First-principles data

With r2SCAN+rVV10, we obtain for Na3Ca4(PO4)3(TeO3) (P63, hexagonal) a density of 3.40 g/cm³, an energy above competing phases of 1 meV/atom and a cohesive energy of 5.40 eV/atom. Calculations on CaThV2O8 (I-4, tetragonal) with PBEsol yield a density of 5.59 g/cm³ and an energy above competing phases of 32 meV/atom. Calculations on Na2Ni3O7 (P-1, triclinic) with r2SCAN+U+rVV10 yield a density of 4.37 g/cm³ and an energy above competing phases of 52 meV/atom. With r2SCAN, we obtain for Sc2Si4O11 (C2/c, monoclinic) a density of 3.23 g/cm³, an energy above competing phases of 32 meV/atom and a cohesive energy of 6.67 eV/atom. With r2SCAN, we obtain for Re6RuPt (P-6m2) a density of 20.19 g/cm³, an energy above competing phases of 17 meV/atom, a cohesive energy of 7.30 eV/atom and a states at Fermi level of 0.78 per eV per atom. When MgTe (P63mc) is measured, the density is 3.85 g/cm³ (wurtzite). When MgTe (phase not stated) is measured, the cohesive energy is 2.86 eV per atom (heats of formation). Calculations on wurtzite MgTe (P63mc) with r2SCAN+rVV10 yield a density of 3.77 g/cm³, an energy above competing phases of -493 meV/atom and a cohesive energy of 3.19 eV/atom. Calculations on ordered InAs0.5P0.5 (P3m1, trigonal) with r2SCAN+rVV10 yield a density of 5.21 g/cm³, an energy above competing phases of 12 meV/atom and a cohesive energy of 3.32 eV/atom. With r2SCAN, we obtain for AgScS2 (Fd-3m) a density of 4.65 g/cm³ and a cohesive energy of 4.60 eV/atom. With r2SCAN, we obtain for Sc2SnN (P63/mmc) a density of 5.46 g/cm³, an energy above competing phases of 29 meV/atom, a cohesive energy of 5.42 eV/atom and a states at Fermi level of 0.29 per eV per atom. With r2SCAN, we obtain for ordered Mg0.5Zn0.5Ru (I4/mmm, tetragonal) a density of 8.22 g/cm³, an energy above competing phases of 256 meV/atom, a cohesive energy of 3.83 eV/atom and a states at Fermi level of 0.54 per eV per atom. With r2SCAN, we obtain for Li2BC (P-6m2, hexagonal) a density of 1.52 g/cm³, an energy above competing phases of 13 meV/atom, a cohesive energy of 4.56 eV/atom and a states at Fermi level of 0.12 per eV per atom. Calculations on HfTaONSe2 (P21, monoclinic) with r2SCAN+rVV10 yield a density of 9.68 g/cm³, an energy above competing phases of 139 meV/atom and a cohesive energy of 6.47 eV/atom. Calculations on BP3O6N2 (C2, monoclinic) with r2SCAN yield a density of 2.74 g/cm³, an energy above competing phases of 14 meV/atom and a cohesive energy of 5.45 eV/atom. As measured, Ag2ZnSnS4 (pirquitasite, I-4) has a density of 4.822 g/cm³ (X-ray density, natural mineral). Calculations on wurtzite-kesterite AZTS with r2SCAN+rVV10 yield a density of 4.84 g/cm³, an energy above competing phases of 10 meV/atom and a cohesive energy of 3.46 eV/atom. With r2SCAN, we obtain for Ta4C3N (Pm-3m, cubic) a density of 14.63 g/cm³, an energy above competing phases of 81 meV/atom, a cohesive energy of 8.21 eV/atom and a states at Fermi level of 0.33 per eV per atom. With r2SCAN, we obtain for ordered CdGe0.5Si0.5P2 (I-4, tetragonal) a density of 4.27 g/cm³, an energy above competing phases of 0 meV/atom and a cohesive energy of 3.26 eV/atom. Calculations on NaHg6Zn (I-42m, tetragonal) with r2SCAN+rVV10 yield a density of 10.90 g/cm³, an energy above competing phases of 114 meV/atom, a cohesive energy of 0.91 eV/atom and a states at Fermi level of 0.31 per eV per atom. With r2SCAN+rVV10, we obtain for MgGa2Te4 (I-4, tetragonal) a density of 5.01 g/cm³, an energy above competing phases of -5 meV/atom and a cohesive energy of 3.13 eV/atom. Calculations on Pb2P3O10 (Cm, monoclinic) with r2SCAN+rVV10 yield a density of 5.69 g/cm³, an energy above competing phases of 58 meV/atom, a cohesive energy of 5.10 eV/atom and a states at Fermi level of 0.31 per eV per atom. Calculations on TiW18O38 (P3) with r2SCAN+U yield a density of 10.54 g/cm³. With r2SCAN, we obtain for Ti2Ag5C (P-3m1) a density of 8.46 g/cm³, an energy above competing phases of 29 meV/atom, a cohesive energy of 4.18 eV/atom and a states at Fermi level of 0.48 per eV per atom. Calculations on GaAsSe (R-3m) with r2SCAN+rVV10 yield a density of 4.96 g/cm³, an energy above competing phases of 55 meV/atom and a cohesive energy of 3.36 eV/atom. With r2SCAN+U, we obtain for CuPd4O5 (Ama2, orthorhombic) a density of 7.78 g/cm³ and an energy above competing phases of 4 meV/atom. With r2SCAN, we obtain for ordered Ba0.5Sr0.5La2BeO5 (P21, monoclinic) a density of 6.47 g/cm³, an energy above competing phases of 31 meV/atom and a cohesive energy of 6.45 eV/atom.